Simulation summary

Na2UO4 in Cmmm | r2SCAN | avg. Bader charge (Na) 0.89 e | avg. Bader charge (U) 2.91 e | avg. Bader charge (O) -1.17 e